[DFT (r2SCAN)] perovskite Sc₃AlN, (210) surface: specific surface energy = 1.94 J/m²